half-Heusler ScPtSb in #216 | DFT-r2SCAN | shear modulus 60 GPa | Young's modulus 156 GPa